Si hopping along O-Si⁴⁺-O at a Si(110)/SiO2 interface, model D (around 25: Si-O-Si 141° and 127°) by HSE => formation energy referenced to the atom in crystalline Si 3.39 eV, energy difference for the hop (final minus initial) 0.776 eV, migration barrier 3.05 eV